Within r2SCAN meta-GGA, IrNaIO₆ (space group No. 149) is found to have a ⟨q_Bader⟩(Na) of 0.91 e, a ⟨q_Bader⟩(Ir) of 1.88 e, a ⟨q_Bader⟩(I) of 3.33 e and a ⟨q_Bader⟩(O) of -1.02 e.

In₆ZnY (space group No. 123) was studied in r2SCAN meta-GGA, where its ⟨q_Bader⟩(Y) equals 1.48 e, its ⟨q_Bader⟩(Zn) equals -0.05 e and its ⟨q_Bader⟩(In) equals -0.24 e.

Within r2SCAN meta-GGA, SnTl₂F₆ (space group No. 164) is found to have a ⟨q_Bader⟩(Tl) of 0.92 e, a ⟨q_Bader⟩(Sn) of 2.81 e and a ⟨q_Bader⟩(F) of -0.77 e.

Mg₂Sr Laves phase was studied in r2SCAN meta-GGA, where its ⟨q_Bader⟩(Sr) equals 1.18 e and its ⟨q_Bader⟩(Mg) equals -0.59 e.

Within r2SCAN+rVV10, K4Y3MnTe8 (space group R-3m) is found to have a ⟨q_Bader⟩(K) of 0.79 e, a ⟨q_Bader⟩(Y) of 1.88 e, a ⟨q_Bader⟩(Mn) of 1.05 e and a ⟨q_Bader⟩(Te) of -1.23 e.

Cu₃S₂F₂ (space group No. 14) was studied in r2SCAN meta-GGA, where its ⟨q_Bader⟩(Cu) equals 0.89 e, its ⟨q_Bader⟩(S) equals -0.59 e and its ⟨q_Bader⟩(F) equals -0.74 e.

Ni₃Sc₂P₄ (space group No. 115) was studied in r2SCAN meta-GGA, where its ⟨q_Bader⟩(Sc) equals 1.64 e, its ⟨q_Bader⟩(Ni) equals -0.08 e and its ⟨q_Bader⟩(P) equals -0.76 e.

CoPt9Al2 (space group P4/mmm) was studied in r2SCAN meta-GGA, where its ⟨q_Bader⟩(Co) equals 0.80 e, its ⟨q_Bader⟩(Pt) equals -0.57 e and its ⟨q_Bader⟩(Al) equals 2.18 e.

Within r2SCAN meta-GGA, VTa₄S₈ (space group No. 194) is found to have a ⟨q_Bader⟩(Ta) of 1.69 e, a ⟨q_Bader⟩(V) of 1.44 e and a ⟨q_Bader⟩(S) of -1.03 e.

GdLa₅N₆ (space group No. 1) was studied in r2SCAN meta-GGA, where its ⟨q_Bader⟩(La) equals 1.80 e, its ⟨q_Bader⟩(Gd) equals 1.85 e and its ⟨q_Bader⟩(N) equals -1.81 e.

Within r2SCAN+rVV10, InNa₂AsTe₄ (space group No. 10) is found to have a ⟨q_Bader⟩(Na) of 0.84 e, a ⟨q_Bader⟩(In) of 0.97 e, a ⟨q_Bader⟩(As) of 0.34 e and a ⟨q_Bader⟩(Te) of -0.75 e.

Mn₃ZnO₇ (space group No. 148) was studied in r2SCAN+U, where its ⟨q_Bader⟩(Zn) equals 1.40 e, its ⟨q_Bader⟩(Mn) equals 2.00 e and its ⟨q_Bader⟩(O) equals -1.06 e.